Crystal & Space group & Functional & Figure of merit zT at 600 K and optimal hole doping, with κl scaled from its 300 K value \\
\hline
Na2PdO2 & Immm & derived from AMSET without the carriers' screening of phonons (r²SCAN's bands fitted to HSE06's, with spin-orbit coupling), and from the phonons' Boltzmann equation (r²SCAN+rVV10) & 0.0326 \\
tetragonal Ba3In2O6 & I4/mmm & derived from AMSET without the carriers' screening of phonons (r²SCAN's bands fitted to HSE06's, with spin-orbit coupling), and from the phonons' Boltzmann equation (r²SCAN) & 0.165 \\